[r²SCAN+rVV10 with HSE06 band edges + a polaron self-interaction correction] h-boron nitride, Gd substitutional on B (Gd(B)), at the chemical-potential limit giving the lowest formation energy, Δμ(Gd) = -2.83 eV, Δμ(B) = -1.77 eV (elemental references) (remark: not converged with the cell's size; the guest's 4f shell is frozen; not checked against measurements): formation energy E_f of the defect with charge +1 for a Fermi level at the top of the valence band = 3.39 eV
[r²SCAN+rVV10 with HSE06 band edges] gallium(III) antimonide, interstitial Mo atom (Mo(i)), at the chemical-potential limit giving the lowest formation energy, Δμ(Mo) = -0.13 eV (elemental reference) (remark: an unsure finite-size correction; a lower state may be missing; the defect may not keep this charge in a larger cell; not checked against measurements): formation energy E_f of the defect with charge +3 for a Fermi level at the top of the valence band = 3.38 eV
[r²SCAN with HSE06 band edges + a polaron self-interaction correction] tetragonal hafnium(IV) silicate (space group I4_1/amd, no. 141), Ga substitutional on Si (Ga(Si)), at the chemical-potential limit giving the lowest formation energy, Δμ(Ga) = -3.57 eV, Δμ(Si) = -7.1 eV (elemental references) (remark: not checked against measurements): formation energy E_f of the defect with charge 0 for a Fermi level at the top of the valence band = 2.56 eV
[r²SCAN+rVV10 with HSE06 band edges + a hydrogenic model with r²SCAN's band mass] indium monoarsenide, interstitial Cu atom (Cu(i)), at the chemical-potential limit giving the lowest formation energy, Δμ(Cu) = 0 eV (elemental reference) (remark: a lower state may be missing; not checked against measurements): formation energy E_f of the defect with charge 0 for a Fermi level at the top of the valence band = 1.05 eV
[r²SCAN with HSE06 band edges + a polaron self-interaction correction] alpha-quartz germanium oxide, Zn substitutional on Ge (Zn(Ge)), at the chemical-potential limit giving the lowest formation energy, Δμ(Zn) = -2.55 eV, Δμ(Ge) = -3.08 eV (elemental references) (remark: not checked against measurements): formation energy E_f of the defect with charge -1 for a Fermi level at the top of the valence band = 6.91 eV
[r²SCAN+rVV10 with HSE06 band edges] 2H-molybdenum(IV) sulfide (space group P6_3/mmc, no. 194), Ag substitutional on Mo (Ag(Mo)), at the chemical-potential limit giving the lowest formation energy, Δμ(Ag) = -0.12 eV, Δμ(Mo) = -2.82 eV (elemental references) (remark: the defect may not keep this charge in a larger cell; not checked against measurements): formation energy E_f of the defect with charge -4 for a Fermi level at the top of the valence band = 9.70 eV
[r²SCAN with HSE06 band edges] zinc-blende AlAs (space group F-43m), Fe on Al's site, in the growth that favours it most, with chemical potentials relative to the elements of 0 eV for Fe and -1.03 eV for Al (remark: not checked against measurements): formation energy E_f of the defect with charge 0 for a Fermi level at the top of the valence band = 0.99 eV, formation energy E_f of the defect with charge -1 for a Fermi level at the top of the valence band = 2.23 eV, formation energy E_f of the defect with charge -2 for a Fermi level at the top of the valence band = 4.69 eV, midgap formation energy = 0.99 eV
[r²SCAN with HSE06 band edges] wurtzite ZnO (space group P63mc), H on O's site, in the growth that favours it most, with chemical potentials relative to the elements of -0.71 eV for H and -3.28 eV for O (remark: not checked against measurements): formation energy E_f of the defect with charge +1 for a Fermi level at the top of the valence band = -0.89 eV, midgap formation energy = 0.39 eV
[r²SCAN with HSE06 band edges] orthorhombic zirconium oxide (space group Pca2_1, no. 29), Cu substitutional on Zr (Cu(Zr)), at the chemical-potential limit giving the lowest formation energy, Δμ(Cu) = -0.47 eV, Δμ(Zr) = -8.99 eV (elemental references) (remark: not checked against measurements): formation energy E_f of the defect with charge +4 for a Fermi level at the top of the valence band = -0.13 eV, formation energy E_f of the defect with charge +3 for a Fermi level at the top of the valence band = 0.51 eV, formation energy E_f of the defect with charge +2 for a Fermi level at the top of the valence band = 1.53 eV, formation energy E_f of the defect with charge +1 for a Fermi level at the top of the valence band = 2.20 eV, formation energy E_f of the defect with charge 0 for a Fermi level at the top of the valence band = 3.53 eV, formation energy E_f of the defect with charge -1 for a Fermi level at the top of the valence band = 4.50 eV
[r²SCAN with HSE06 band edges + a polaron self-interaction correction] rutile titanium(IV) oxide (space group P4_2/mnm, no. 136), Sr substitutional on Ti (Sr(Ti)), at the chemical-potential limit giving the lowest formation energy, Δμ(Sr) = -6.2 eV, Δμ(Ti) = -7.76 eV (elemental references) (remark: not converged with the cell's size; not checked against measurements): formation energy E_f of the defect with charge -1 for a Fermi level at the top of the valence band = 6.48 eV
[r²SCAN with HSE06 band edges] indium mononitride, Y substitutional on In (Y(In)), μ_Y − μ_Y(elemental) = -3.72 eV, μ_In − μ_In(elemental) = 0 eV (remark: an unsure finite-size correction; not checked against measurements): formation energy E_f of the defect with charge 0 for a Fermi level at the top of the valence band = 0.62 eV, midgap formation energy = 0.62 eV
[r²SCAN+rVV10 with HSE06 band edges] t-tellurium, interstitial B atom (B(i)), at the chemical-potential limit giving the lowest formation energy, Δμ(B) = 0 eV (elemental reference) (remark: an unsure finite-size correction; a lower state may be missing; the defect may not keep this charge in a larger cell; not checked against measurements): formation energy E_f of the defect with charge -2 for a Fermi level at the top of the valence band = 3.81 eV